{"compound": "(1 0 0) LaCoPO surface", "space_group": "P4/nmm, No. 129", "system": "5.8-Å-thick slab", "method": "DFT-PBEsol", "net spin moment [μB per atom]": 0.0}
{"compound": "PuI3", "space_group": "Cmcm, No. 63", "method": "LDA+U+SOC", "remark": "doubtful: differences from other cells or methods may come from unequal k-meshes, smearings or other settings", "net spin moment [μB per atom]": 1.1}
{"compound": "(0 1 0) CoPt2Ni3 surface", "space_group": "Cm, No. 8", "system": "5.3-Å-thick slab", "method": "DFT-PBEsol", "remark": "doubtful: the cells may differ in a second way, such as a distortion that only some of them made, so their differences needn't come from the stated change", "net spin moment [μB per atom]": 0.8}
{"compound": "GdFe2B2", "space_group": "I4/mmm", "system": "(101) surface, 6.7 Å film", "method": "rev-vdW-DF2+U+SOC", "net spin moment [μB per atom]": 1.9}
{"compound": "WFe3", "space_group": "Pm-3m", "system": "(111) surface, 6.2 Å film", "method": "DFT-r2SCAN", "net spin moment [μB per atom]": 1.1}
{"compound": "(0 1 0) MnNi5 surface", "space_group": "Cmmm, No. 65", "system": "20.9-Å-thick slab", "method": "DFT-HSE06", "net spin moment [μB per atom]": 1.3}
{"compound": "LaFe2Si", "system": "(11-20) surface slab, approximately 8 Å thick, indexed in the unit cell of the ordered structure", "method": "HSE12s", "net spin moment [μB per atom]": 1.3}
{"compound": "CuGeO3", "space_group": "P2_1/c, No. 14", "method": "DFT-HSE06", "remark": "doubtful: two programs disagree under PBEsol", "net spin moment [μB per atom]": 0.2}
{"compound": "(1 1 0) Rb2CoO3 surface", "space_group": "Cmce, No. 64", "system": "7.8-Å-thick slab", "method": "DFT-PBEsol", "remark": "not the ground state", "net spin moment [μB per atom]": 0.5}
{"compound": "(1 1 0) K2MnHgCl6 surface", "space_group": "P-1, No. 2", "system": "7.2-Å-thick slab", "method": "DFT-HSE06", "remark": "not the ground state", "net spin moment [μB per atom]": 0.5}
{"compound": "(3 1 1) L12 CrPt3 surface", "space_group": "Pm-3m, No. 221", "system": "3.5-Å-thick slab", "method": "DFT-HSE06", "net spin moment [μB per atom]": 0.8}
{"compound": "(1 1 1) Co3Pd surface", "space_group": "Pm-3m, No. 221", "system": "4.1-Å-thick slab", "method": "v2-sregTM", "net spin moment [μB per atom]": 1.5}
{"compound": "Sr2Cu2CoO2S2", "space_group": "I4/mmm, No. 139", "method": "DFT-r2SCAN", "remark": "doubtful: the run may have ended in a false, metastable or unconverged electronic or spin state", "net spin moment [μB per atom]": 0.2}
{"compound": "CoPt3", "space_group": "Pmmm", "system": "(110) surface, 4.4 Å film", "method": "DFT-r2SCAN", "net spin moment [μB per atom]": 0.8}
{"compound": "Y2FeAl4Ga2", "space_group": "I4/mmm, No. 139", "method": "WC", "net spin moment [μB per atom]": 0.2}
{"compound": "(0 0 1) K2VBr6 surface", "space_group": "C2/m, No. 12", "system": "11.8-Å-thick slab", "method": "r²SCAN+D3(BJ)-ATM", "net spin moment [μB per atom]": 0.1}
{"compound": "(1 0 0) Mn3Si surface", "space_group": "Pmmn, No. 59", "system": "10.2-Å-thick slab", "method": "DFT-PBEsol", "remark": "doubtful", "net spin moment [μB per atom]": 0.3}
{"compound": "VCr4Al", "system": "(101) surface slab, thickness ≈ 8 Å", "method": "DFT-PBEsol", "net spin moment [μB per atom]": 0.0}
{"compound": "(1 0 0) Pt2NiZn surface", "space_group": "I4/mmm, No. 139", "system": "7.8-Å-thick slab", "method": "TM", "net spin moment [μB per atom]": 0.3}
{"compound": "Yb2GdIn3", "space_group": "P-3m1, No. 164", "method": "AM05+U", "remark": "4f moments left out", "net spin moment [μB per atom]": 1.2}
{"compound": "(11-20) Fe2Co surface", "space_group": "P-6m2, No. 187", "system": "6.1-Å-thick slab", "method": "HSEsol", "net spin moment [μB per atom]": 2.6}
{"compound": "ZrNbMn2", "space_group": "P4/mmm", "system": "(110) surface, 4.3 Å film", "method": "DFT-PBEsol", "net spin moment [μB per atom]": 0.7}
{"compound": "Cr2O3", "system": "(010) surface slab, thickness ≈ 8 Å", "method": "MS-B86bl", "remark": "not the ground state", "net spin moment [μB per atom]": 1.2}
{"compound": "Fe10SnPb", "space_group": "C2/m, No. 12", "method": "DFT-r2SCAN", "net spin moment [μB per atom]": 2.1}
{"compound": "LiAg3Ru2O6", "space_group": "C2/m", "method": "BEEF-vdW", "net spin moment [μB per atom]": 0.3}
{"compound": "U2N3", "space_group": "P-3m1, No. 164", "method": "DFT (LDA)", "net spin moment [μB per atom]": 0.6}
{"compound": "Rh4Ni", "space_group": "C2/m, No. 12", "method": "DFT-PBEsol", "net spin moment [μB per atom]": 0.1}
{"compound": "(0 0 1) Co4Ni surface", "space_group": "Immm, No. 71", "system": "12.2-Å-thick slab", "method": "GAM", "net spin moment [μB per atom]": 1.6}
{"compound": "Mn8Co3NiAl4", "space_group": "P-43m", "method": "DFT-HSE06", "remark": "doubtful", "net spin moment [μB per atom]": 0.4}
{"compound": "CrRuPt4", "space_group": "Amm2, No. 38", "method": "DFT-PBEsol", "net spin moment [μB per atom]": 0.2}
{"compound": "Fe3Pd3PtNi2", "space_group": "Cm, No. 8", "method": "DFT-r2SCAN", "net spin moment [μB per atom]": 1.4}
{"compound": "Ni4Co8Pd3Pt", "space_group": "P3m1", "method": "HSE12s", "net spin moment [μB per atom]": 1.3}